{"compound": "a-InGaZnO4 cooled at a rate of 270 × 10¹² K/s", "system": "O atom (bonded to 1 In, 2 Ga and 1 Zn; 2.68 Å from the defect) at an O vacancy holding two H (charge +2; as one H on metal and a hydroxyl; the missing O was bonded to 2 In and 2 Zn; nearest metals Zn at 1.7 Å, Zn at 1.9 Å, In at 2.9 Å, In at 3.4 Å and Ga at 3.5 Å)", "method": "HSE06 on r2SCAN geometries", "remark": "such values missed their lab check; a learned potential made the glass; includes a lasting rearrangement of the glass", "nuclear quadrupole coupling constant C_Q of ¹⁷O [MHz]": 2.97}